Calculated properties

rhombohedral Cr$_2$MoFe (R$\bar{3}$m, No. 166)
functional: DFT (PBEsol)
Debye temperature from elastic constants: 522.1 K

rhombohedral NaGaIn$_2$F$_6$ (R$\bar{3}$m, No. 166)
functional: hybrid DFT (HSE06)
V/N: 15 Å³ per atom

orthorhombic Ag$_3$SeF$_2$ (Immm, No. 71)
functional: DFT (r2SCAN)
formation energy per atom: -0.9 eV atom⁻¹

monoclinic CoFI (P2$_1$/m, No. 11)
functional: BEEF-vdW
V/N: 24 Å³ per atom